Calculated properties

Bi2ZnO5 [#61] / r²SCAN / calculated smallest direct gap including spin–orbit coupling (SOC): 0.74 eV